First-principles data

Formula & Space group & Case & Method & Result \\
\hline
monoclinic magnesium palladium titanium oxide (Mg$_{2}$Pd$_{3}$Ti$_{2}$O$_{12}$) & C2/m, No. 12 & - & r2SCAN+U & rigidity modulus 36 GPa; elastic modulus 97 GPa \\
cubic titanium vanadium fluoride (TiVF$_{6}$) & Fm$\bar{3}$m, No. 225 & - & HSE06 hybrid DFT & calculated bandgap energy 1.26 eV \\
orthorhombic lanthanum indium nitride (La$_{2}$In$_{3}$N$_{5}$) & Cmc2$_{1}$, No. 36 & - & r2SCAN meta-GGA & heat of formation -0.64 eV/atom \\
monoclinic cobalt scandium vanadium nitride (CoSc$_{2}$VN$_{4}$) & P2$_{1}$/c, No. 14 & - & r2SCAN+rVV10 & atomic volume 9.7 Å³/atom \\
GaNbO$_5$Sb & P2$_1$/c, monoclinic & - & r2SCAN+rVV10 & calculated smallest direct band-gap energy E$_{g}$,dir 1.07 eV \\
Sc3O5 & P21/c & - & r2SCAN meta-GGA & calculated smallest direct band-gap energy E$_{g}$,dir 0.37 eV \\
orthorhombic bismuth ruthenium oxide (Bi$_{2}$RuO$_{7}$) & Ima2, No. 46 & - & r2SCAN+rVV10 & heat of formation -0.94 eV/atom \\
Mg2HfSe4 & Cmmm & gap: HSE06, wavelength: 589, thickness: 500 & r2SCAN+rVV10 with independent particles and HSE06's gap, where absorption reaches 1 per μm & threshold energy hν for an absorption coefficient of 1 per micron 1.85 eV \\
tetragonal MnFeAl intermetallic & P4/mmm, No. 123 & (101)-oriented surface & r2SCAN meta-GGA & work function Φ 3.74 eV \\
monoclinic chromium tin sulfide (Cr$_{2}$Sn$_{2}$S$_{5}$) & C2/m, No. 12 & - & r2SCAN+rVV10 & density 4.05 g/cm^3; E$_{hull}$ (compound itself excluded from the hull) 61 meV/atom; energy of cohesion 4.07 eV/atom \\
rhombohedral zirconium titanium carbide (ZrTi$_{2}$C) & R$\bar{3}$m, No. 166 & - & PET-MAD, harmonic, on a structure that the potential relaxed and DFT didn't & lowest zone-center optical phonon frequency (MLIP, imaginary shown as negative) 51 cm^-1; MLIP highest zone-center phonon frequency without the non-analytical correction 613 cm^-1; lowest phonon frequency at cell-doubling wavevectors from a machine-learning potential (negative if imaginary) 28 cm^-1; most negative phonon frequency (MLIP, 0 if no imaginary modes) 0 cm^-1; highest phonon wavenumber calculated with a machine-learning force field 646 cm^-1; MLIP-predicted mean phonon wavenumber 302 cm^-1 \\
Ba3Mo2As4 & Cm & - & r2SCAN meta-GGA & atomic volume 29.4 Å³/atom \\
cubic VMn intermetallic & Pm$\bar{3}$m, No. 221 & - & r2SCAN meta-GGA & magnetic moment per atom 0.11 μB per atom \\
Ruddlesden-Popper Sr$_{3}$Mo$_{2}$O$_{7}$ & I4/mmm, No. 139 & - & r2SCAN+rVV10 & largest atomic magnetic moment 0.84 μ_B; energy gain of the FM state over the most stable alternative spin configuration -129 meV per magnetic atom \\
orthorhombic BaPd$_{5}$Bi$_{3}$ intermetallic & Cmcm, No. 63 & - & r2SCAN meta-GGA & compression modulus 81 GPa \\
trigonal ordered Mg$_{0.6}$Zn$_{0.4}$O & P3m1, No. 156 & - & r2SCAN meta-GGA & calculated bandgap energy 0.00 eV \\